{"formula": "LiAgO2", "sg": "#12", "xc": "r2SCAN+rVV10", "calculated least direct gap [eV]": 1.23}
{"formula": "BaIn2Te4", "sg": "#66", "xc": "HSE06", "calculated least direct gap [eV]": 1.85}